HSE06 predicts that C$_{11}$H$_{14}$BrNO$_3$S (space group No. 2) has a theoretical least direct gap of 4.81 eV and a theoretical band gap with spin-orbit coupling of 4.74 eV.

HSE06 gives KNiInCl6 (space group P312) a theoretical least direct gap of 4.99 eV.

HSE06 predicts that C15H17N3O3 (space group P-1) has a theoretical least direct gap of 4.69 eV and a theoretical band gap with spin-orbit coupling of 4.68 eV.

r2SCAN gives BaMg$_2$P$_2$ (space group No. 139) a theoretical least direct gap of 1.64 eV.

HSE06 predicts that Mn2PaNbO8 (space group P1) has a theoretical least direct gap of 3.34 eV and a theoretical band gap with spin-orbit coupling of 3.11 eV.

HSE06 gives CuHgSI (space group Pna21) a theoretical least direct gap of 1.80 eV, a theoretical band gap with spin-orbit coupling of 1.74 eV and a theoretical least direct gap with spin-orbit coupling of 1.74 eV.

HSE06 predicts that Rb$_3$RhF$_7$ (space group No. 8) has a theoretical least direct gap of 2.36 eV.

HSE06 gives CuSO$_4$ (space group No. 11) a theoretical least direct gap of 3.96 eV.

HSE06 gives Ra$_3$TiO$_5$ (space group No. 140) a theoretical least direct gap of 4.18 eV, a theoretical band gap with spin-orbit coupling of 4.06 eV and a theoretical least direct gap with spin-orbit coupling of 4.09 eV.

HSE06 gives Rb3Zn2PdF9 (space group P-3m1) a theoretical least direct gap of 3.82 eV.

HSE06 predicts that Na$_3$Tb$_2$SbTe$_6$ (space group No. 12) (remark: 4f levels left out) has a theoretical least direct gap of 2.39 eV, a theoretical band gap with spin-orbit coupling of 2.16 eV and a theoretical least direct gap with spin-orbit coupling of 2.22 eV.

HSE06 gives Y$_4$Al$_4$O$_{11}$ (space group No. 1) a theoretical least direct gap of 3.01 eV and a theoretical band gap with spin-orbit coupling of 2.77 eV.

HSE06 predicts that Ag2Cu2Cl7 (space group C2/m) has a theoretical least direct gap of 0.47 eV.

HSE06 gives Sr$_3$MnHf$_2$O$_9$ (space group No. 164) a theoretical least direct gap of 4.03 eV and a theoretical band gap with spin-orbit coupling of 3.98 eV.

r2SCAN+U gives LuTiF$_6$ (space group No. 71) a theoretical least direct gap of 1.86 eV.

HSE06 predicts that Sr$_2$NpN$_3$ (space group No. 36) has a theoretical least direct gap of 2.04 eV.